DFT results

monoclinic WO3 (space group P2_1/c, #14), Se_O, Wyckoff position 4e, coordinated by 2 W at 1.97 Å on average by DD-RSH-CAM (remark: this charge state isn't settled) -> nearest-neighbour distance dNN of Se (neighbour: O), charge +6 1.72 Å, off-centre displacement of the Se atom at charge +6 2.04 Å, nearest-neighbour distance dNN of Se (neighbour: O), charge +4 1.77 Å, off-centre displacement of the Se atom at charge +4 1.64 Å, nearest-neighbour distance dNN of Se (neighbour: O), charge +2 1.81 Å, off-centre displacement of the Se atom at charge +2 1.22 Å